Simulation summary

Task: estimate the r²SCAN result for iron on a nickel site at an antiphase domain boundary lying on (110) in cubic AlNi (#221) (shift vector 1/2[1-11], laterally offset from the ideal fault structure).
Answer: μ(Fe) at the nearest site to the fault plane 2.06 Bohr magnetons and magnetic moment of the iron atom at a site remote from the fault plane 1.46 Bohr magnetons